Calculated properties

| formula | system | method | remark | result |
|---|---|---|---|---|
| dicobalt hexacarbonyl tert-butylacetylene adsorbed on amorphous Al2O3 with 7.2 OH per nm² | coverage 0.45 per nm², intact | r2SCAN+rVV10 | not checked against measurements; one small patch, and a learned potential made the glass; the surface is metastable, as it has a lower form | ΔE_ads (negative means binding) -1.13 eV |
| SiH₄ precursor or reactant on a dried a-SiO₂ film surface with strained, exposed Si and 1.4 free OH/nm² | coverage 0.69 per nm², intact | rev-vdW-DF2//r2SCAN+rVV10 | the same calculation in r2SCAN+rVV10 missed its lab check; one small patch, and a learned potential made the glass; the surface is metastable, as it has a lower form; at best metastable, as a reacted form is lower in r2SCAN+rVV10 | ΔE_ads (negative means binding) -0.23 eV |
| H₂Se adsorbed on the bare (110) facet of Mo | coverage 0.89 per nm², intact | RPBE | the same calculation in r2SCAN+rVV10 missed its lab check; at best metastable, as a reacted form is lower in r2SCAN+rVV10 | ΔE_ads (negative means binding) -0.51 eV |
| XeF₂ on Si(111) terminated by one H atom per surface Si atom | coverage 0.87 per nm², intact | r2SCAN+rVV10 | not checked against measurements; at best metastable, as a reacted form is lower in r2SCAN+rVV10 | ΔE_ads (negative means binding) -0.21 eV |
| atomic Br adsorbed on β-Si₃N₄(0001) with 6.0 NH₂ and 6.0 NH per nm² | coverage 0.67 per nm² | rev-vdW-DF2//r2SCAN+rVV10 | not checked against measurements; a self-trapped state could be lower; the gap nearly closes, so it's sensitive to the cell and method | ΔE_ads (negative means binding) -1.12 eV; adsorption energy relative to ½ Br₂ 0.12 eV |
| CH3C(CH2)CH3 adsorbed on Ru(10-11) | - | r2SCAN+rVV10//rev-vdW-DF2 | the same calculation in rev-vdW-DF2 missed its lab check | binding energy to the surface (negative if bound) -1.88 eV; formation energy relative to CH₄(g) and H₂(g) 1.82 eV |
| SiF2 adsorbed on bare anatase TiO2(101) | coverage 0.86 per nm², intact | rev-vdW-DF2//r2SCAN+rVV10 | not checked against measurements; the gap nearly closes, so it's sensitive to the cell and method | ΔE_ads (negative means binding) -3.01 eV |
| SiH3(NEt2) adsorbed on bare W(110) | coverage 0.88 per nm², intact | r2SCAN+rVV10 | this method missed its lab check | ΔE_ads (negative means binding) -3.82 eV |
| acetic acid adsorbed on bare monoclinic HfO2(-111) | coverage 0.76 per nm², intact | RPA+rSE@PBEsol//r2SCAN+rVV10 | not checked against measurements; at best metastable, as a reacted form is lower in r2SCAN+rVV10 | ΔE_ads (negative means binding) -1.69 eV |
| HF adsorbed on bare Ni(100) | coverage 1.04 per nm², intact | rev-vdW-DF2 | the same calculation in r2SCAN+rVV10 missed its lab check | ΔE_ads (negative means binding) -0.19 eV |
| Al(N(CH₃)₂)2F/CoAl(110) (Al/Co termination) | - | rev-vdW-DF2 | this method missed its lab check | binding energy to the surface (negative if bound) -2.59 eV; formation energy relative to Al(s), CH₄(g), NH₃(g), HF(g) and H₂(g) -0.62 eV |
| cyclo[CH(SiI3)CHCHCHCH] adsorbed on Si-terminated NbSi2(10-12) | - | optB88-vdW//rev-vdW-DF2 | the same calculation in rev-vdW-DF2 missed its lab check | binding energy to the surface (negative if bound) -1.52 eV; formation energy relative to HI(g), SiH₄(g), CH₄(g) and H₂(g) 2.19 eV |